DFT results

MnPtCu₂ in I4/mmm, tetragonal, parallel spins; DFT (PBEsol); net magnetic moment μ 1.02 μ_B/atom